La3DyC8 [P4/mmm] | r²SCAN | ΔHf: -0.3 eV/atom